Calculated properties

Si-Si bond cleavage in SiH2(SiH3)-SiH3 (a cluster model of silicon) by HF2⁻ in aqueous solution, with 2 extra explicit water molecules and 1 M etchant, via an associative route
functional: r²SCAN-D4/SMD//B3LYP-D4
remark: this method missed its lab check
activation free energy at 25 °C (largest rise from the reactants or any earlier minimum): 97.8 kJ mol⁻¹
base-10 logarithm of the per-bond Eyring rate in s⁻¹ at 25 °C and an etchant concentration of 1 mol L⁻¹: -4.3

Ge-H bond oxidation by H2O2 with F⁻ ions in aqueous solution, Ge(SiH3)3-H cluster model of SiGe, concerted oxidation pathway, 3 extra explicit waters, 1 mol L⁻¹ pre-associated etchant
functional: ωB97M-V/C-PCM//B3LYP-D4
remark: this method missed its lab check; B3LYP-D4 and ωB97M-V disagree, so the saddle may be misplaced; probably too high, as this functional overestimates saddles with a long O-O bond; ωB97M-V's barriers for Ge and SiGe are far above those from measured etch rates
activation free energy at 25 °C (largest rise from the reactants or any earlier minimum): 163.2 kJ mol⁻¹
log10 of the pseudo-first-order Eyring rate constant per bond in s⁻¹ at 25 °C and 1 mol/L preassociated etchant: -15.8

the aqueous oxidation of the Si-H bond of SiH(GeH3)2-H (a cluster model of SiGe) by H2SO5, 3 further explicit waters, etchant at 1 mol/L, its parts already together, one-step oxidation
functional: ωB97M-V/C-PCM//B3LYP-D4
remark: this method missed its lab check; B3LYP-D4 and ωB97M-V disagree, so the saddle may be misplaced; probably too high, as this functional overestimates saddles with a long O-O bond
activation free energy at 25 °C (largest rise from the reactants or any earlier minimum): 166.2 kJ mol⁻¹
log10 of the pseudo-first-order Eyring rate constant per bond in s⁻¹ at 25 °C and 1 mol/L preassociated etchant: -16.3

OH⁻-induced splitting of SiF3-NHSi(CH3)3 (SiCN model cluster) at its Si–N bond under aqueous conditions, with 3 extra explicit water molecules and 1 M etchant, via an associative route
functional: ωB97M-V/C-PCM//B3LYP-D4
remark: this method missed its lab check; another path, with a much lower barrier, may be taken instead; ωB97M-V's Si-N barriers are far below those from measured etch rates
activation free energy at 25 °C (largest rise from the reactants or any earlier minimum): 53.1 kJ mol⁻¹
base-10 logarithm of the per-bond Eyring rate in s⁻¹ at 25 °C and an etchant concentration of 1 mol L⁻¹: 3.5

Si–O bond cleavage in SiF3-OAl(OH)2(H2O) (aluminum silicate cluster model) by HF2⁻ in aqueous solution, 1 M etchant plus 3 more explicit water molecules, associative channel, second alternative to the lowest channel identified
functional: PBE0-D3(BJ)/SMD//B3LYP-D4
remark: this method missed its lab check; the metal has fewer neighbors than in many solids, so may react far more easily than its film; the metal may hold too few waters; forms with a further bridge, which can be much lower, were left out
activation free energy at 25 °C (largest rise from the reactants or any earlier minimum): 46.7 kJ mol⁻¹

the aqueous cleavage of the Si-O bond of Si(OH)3-OH by HF, 4 further explicit waters, etchant at 1 mol/L, associative path
functional: r²SCAN-D4/SMD//B3LYP-D4
remark: this method missed its lab check
activation free energy at 25 °C (largest rise from the reactants or any earlier minimum): 51.2 kJ mol⁻¹
base-10 logarithm of the per-bond Eyring rate in s⁻¹ at 25 °C and an etchant concentration of 1 mol L⁻¹: 3.8

the aqueous cleavage of the Si-O bond of SiF3-OTi(OH)3 (a cluster model of a silicate of Ti) by F⁻, 3 further explicit waters, etchant at 1 mol/L, associative path
functional: ωB97M-V/C-PCM//B3LYP-D4
remark: this method missed its lab check; the metal has fewer neighbors than in many solids, so may react far more easily than its film; the metal may hold too few waters; forms with a further bridge, which can be much lower, were left out
activation free energy at 25 °C (largest rise from the reactants or any earlier minimum): 49.3 kJ mol⁻¹
base-10 logarithm of the per-bond Eyring rate in s⁻¹ at 25 °C and an etchant concentration of 1 mol L⁻¹: 4.2

the aqueous cleavage of the Ge-O bond of Ge(OH)3-OH by OH⁻, 3 further explicit waters, etchant at 1 mol/L, associative path
functional: ωB97M-V/C-PCM//B3LYP-D4
remark: this method missed its lab check
activation free energy at 25 °C (largest rise from the reactants or any earlier minimum): 37.3 kJ mol⁻¹
base-10 logarithm of the per-bond Eyring rate in s⁻¹ at 25 °C and an etchant concentration of 1 mol L⁻¹: 6.3

aqueous cleavage of the Si-H bond of Si-H at a corner of a ten-atom cage cut from silicon and capped with H, as on a (111) face (a cluster model of silicon) by NH2O⁻, with 3 extra explicit water molecules and 1 M etchant, via an associative route
functional: ωB97M-V/SMD//B3LYP-D4
remark: this method missed its lab check
activation free energy at 25 °C (largest rise from the reactants or any earlier minimum): 102.2 kJ mol⁻¹
base-10 logarithm of the per-bond Eyring rate in s⁻¹ at 25 °C and an etchant concentration of 1 mol L⁻¹: -5.1
log k2 (Eyring, per bond, k2 in M⁻¹ s⁻¹, 25 °C, infinite dilution): -5.1

aqueous-phase B–N bond cleavage of B(NH2)2–NHB(NH2)2 by the HF2⁻ anion (cluster model of boron nitride), with 3 extra explicit water molecules and 1 M etchant, via an associative route
functional: r²SCAN-D4/SMD//B3LYP-D4
remark: this method missed its lab check
activation free energy at 25 °C (largest rise from the reactants or any earlier minimum): 52.7 kJ mol⁻¹
base-10 logarithm of the per-bond Eyring rate in s⁻¹ at 25 °C and an etchant concentration of 1 mol L⁻¹: 3.6

cleavage of the Si–N bond of the silicon nitride cluster model Si(OH)3-NHSiH3 by HF in aqueous solution, without additional explicit water molecules, etchant 1 mol L⁻¹, associative route
functional: ωB97M-V/SMD//B3LYP-D4
remark: this method missed its lab check; ωB97M-V's Si-N barriers are far below those from measured etch rates
activation free energy at 25 °C (largest rise from the reactants or any earlier minimum): 50.2 kJ mol⁻¹
base-10 logarithm of the per-bond Eyring rate in s⁻¹ at 25 °C and an etchant concentration of 1 mol L⁻¹: 4.0
log k2 (Eyring, per bond, k2 in M⁻¹ s⁻¹, 25 °C, infinite dilution): 4.0

Si-N bond breaking by H2O (H3PO4-assisted, aqueous, Si3N4 cluster model Si(OH)3-NHSi(NH2)3), with 3 extra explicit water molecules and 1 M etchant, via an associative route
functional: ωB97M-V/C-PCM//B3LYP-D4
remark: this method missed its lab check; ωB97M-V's Si-N barriers are far below those from measured etch rates
activation free energy at 25 °C (largest rise from the reactants or any earlier minimum): 68.8 kJ mol⁻¹
base-10 logarithm of the per-bond Eyring rate in s⁻¹ at 25 °C and an etchant concentration of 1 mol L⁻¹: 0.7